Computed values

r²SCAN+rVV10 predicts that BaCoGa (space group P4/nmm, No. 129) has a layer strain when freed of 0.8 %, a layer spacing in the crystal of 9.20 Å and a shortest contact between layers of 5.03 Å.
r²SCAN+rVV10 predicts that La4N3 (space group R-3m, No. 166) has a layer strain when freed of -0.8 %, a layer spacing in the crystal of 12.67 Å and a shortest contact between layers of 4.39 Å.
r²SCAN+rVV10 predicts that SiPF (space group P3m1) has a layer strain when freed of 0.0 %, a layer spacing in the crystal of 5.35 Å and a shortest contact between layers of 3.47 Å.
r²SCAN+rVV10 predicts that Bi2In2Te5 (space group P-3m1) has a layer strain when freed of -0.4 %, a layer spacing in the crystal of 17.97 Å and a shortest contact between layers of 3.88 Å.
r²SCAN+rVV10 predicts that Pd2ZrTe3 (space group P2_1/m, No. 11) has a layer strain when freed of -0.9 %, a layer spacing in the crystal of 6.67 Å and a shortest contact between layers of 3.73 Å.
r²SCAN+rVV10 gives yttrium chloride (space group P-31c, No. 163) a layer strain when freed of 0.3 %, a layer spacing in the crystal of 5.92 Å and a shortest contact between layers of 3.70 Å.
r²SCAN+rVV10 predicts that Cu2PdTe6 (space group P-31m, No. 162) has a layer strain when freed of -6.6 %, a layer spacing in the crystal of 5.13 Å and a shortest contact between layers of 3.29 Å.
r²SCAN+rVV10 gives Co2VS3 (space group P21/m) a layer strain when freed of 0.0 %, a layer spacing in the crystal of 5.68 Å and a shortest contact between layers of 3.48 Å.